{"compound": "LaAlTa2O8", "space_group": "P2", "method": "PBE", "calculated density [g/cm³]": 7.311, "average distance from each atom to its closest neighbor [Å]": 1.966, "length of lattice vector a [Å]": 4.966, "b-axis length [Å]": 5.752, "c lattice constant [Å]": 5.221, "conventional unit-cell parameter β [°]": 92.74}